Simulation summary

crystal; space group; functional; remark; surface energy per unit area [J/m2]
VKCl6(110) slab; I-4, No. 82; r2SCAN+rVV10; may be polar; 0.19
NaLiMg2AlP3O12(110) slab; Iba2, No. 45; r²SCAN; -; 1.13
Cr2Ni2Ge2O9(0001) slab; P-3c1, No. 165; r2SCAN+U; -; 1.39
SnGa4S4(210) slab; Pa-3, No. 205; r²SCAN; -; 0.69